Simulation summary

Formula & Case & Theory & Remark & Result \\
\hline
Cr in fcc Cu at the Σ = 11 symmetric tilt boundary, GB plane (113), rotation axis [1$\bar{1}$0] & 1 solute atom per 0.85 nm² & r²SCAN & this method missed its lab check & segregation energy at the most stable site, relative to a substitutional site in bulk Cu (negative = favorable segregation) -0.12 eV \\
Br at the coincidence boundary between Cu (111) and Ru (0001) & substitutional solute on the most compressed Cu site, one solute atom per 0.72 nm² of interface, 13:12 surface-cell coincidence, in-plane rotation of 16.1°, in-plane strains of -2.7% and -2.7% in Ru & r²SCAN & not checked against measurements; an idealized interface, with no sites tried inside the Ru & energy of the segregated solute minus that of the solute on a substitutional site in bulk Cu 0.10 eV \\
interfacial Y in the Cu(111)/Si$_{3}$N$_{4}$(0001) coincidence interface (beta polymorph of Si$_{3}$N$_{4}$) & areal solute density 1/0.50 nm⁻², commensurate 9:1 surface cells, θ = 0°, ε(Si$_{3}$N$_{4}$) = -0.3%, -0.3% & r²SCAN & not checked against measurements; an idealized interface, with no sites tried inside the Si3N4 & segregation energy at the most stable site, relative to a substitutional site in bulk Cu (negative = favorable segregation) -2.43 eV \\
Mn at the coincidence interface of Cu(111) with O-terminated α-Al2O3(0001) & most stable interstitial site, one solute atom per 0.72 nm², matched at 13:4 surface cells, rotated by 13.9°, Al2O3 strained by -4.2% and -4.2% & r²SCAN & not checked against measurements; an idealized interface, with no sites tried inside the Al2O3; the host has moments that may be an artifact; the boundary rebuilt around the solute & energy of the segregated solute minus that of the solute on a substitutional site in bulk Cu -3.19 eV \\
Mg at the coincidence boundary between Cu (111) and W (110) & 1 solute per 1.11 nm², 10:8 surface unit cell match, twist angle 5.3°, W strain -0.3% and -2.3% & RPBE & not checked against measurements; an idealized interface, with no sites tried inside the W & segregation energy at the most stable site, relative to a substitutional site in bulk Cu (negative = favorable segregation) -0.16 eV \\